First-principles data

Task: estimate the r²SCAN result for o-MoRuP.
Answer: bulk modulus 277 GPa

Q: What does r2SCAN+rVV10 give for Hf₆CoBi₂ in P6̄2m?
A: The formation energy is -0.29 eV per atom.

Task: estimate the r²SCAN result for the (2 1 1) face of Ca₁₆Ge₁₅SiO₄₈ in P1̄.
Answer: surface energy 1.36 J/m²

Task: estimate the r²SCAN result for CaNi3Sb2 in C2/m (remark: the magnetic order is undecided).
Answer: magnetic moment 0.00 μB per atom